compound	space group	method	remark	net magnetic moment [μB/atom]
RbNaPdH2	P4/nmm	HSE06 hybrid DFT	-	0.00
CLi5Se2	C2/m, #12	DFT (PBEsol)	-	0.00
Cd3Na	Fm-3m, #225	r2SCAN meta-GGA	-	0.00
N3Na	P3121, #152	PBE0	-	0.00
AlCrO4Rb2	C2, #5	DFT (PBE)	-	0.38
KMn2NS	I4mm, #107	r2SCAN+rVV10	-	0.00
Si2Sm7Tl6	Cmmm, #65	r2SCAN meta-GGA	4f moments left out	0.00
CaO4S	Fmm2, #42	r2SCAN meta-GGA	-	0.00
CsF3Sr	Pm-3m, #221	DFT (PBE)	-	0.00
Ir3Sn	I4/mmm, #139	r2SCAN meta-GGA	-	0.00
U3Si	Fm-3m	DFT (PBE)	-	0.00
Au4InY2Zn	R-3m, #166	r2SCAN meta-GGA	-	0.00
Fe2MnNi3O8	R3m, #160	r2SCAN meta-GGA	-	0.21
CeNiPd6	Fm-3m, #225	r2SCAN meta-GGA	-	0.00
ordered Na0.5Li0.5BH4	P3m1, #156	HSE06 hybrid DFT	-	0.00
CsCoO2	P212121	r2SCAN+rVV10	-	0.00
LaOs	P63/mmc, #194	r2SCAN+rVV10	-	0.00
GdO4Pa	I41/amd, #141	DFT (PBE)	-	0.00
B10Tb3V2	P6/mmm, #191	DFT (PBE)	4f moments left out	0.00
AlPO4	P63mc	r2SCAN+U	-	0.00
Li2Pd3O7	P3	r2SCAN meta-GGA	-	0.00
P2Se6Zn2	R-3, #148	vdW-DF-cx	-	0.00
As4Fe5	P4mm, #99	r2SCAN meta-GGA	-	0.00
KInBr2	Cmcm	r2SCAN+rVV10	-	0.00